Fe2NiZnC (space group P4/mmm) by DFT (PBEsol) -> E_form -0.05 eV atom⁻¹